First-principles data

Task: estimate the PET-OMat-S (machine-learned potential) result for 2H-SiC (space group P63mc) (started as wurtzite).
Answer: energy relative to the P63mc (form 1) structure 7.64 meV/atom

Q: What does PBE+D3 give for hexagonal zinc sulphide (initialized in the wurtzite phase)?
A: The energy relative to the P63mc (form 1) structure is 1.90 meV/atom.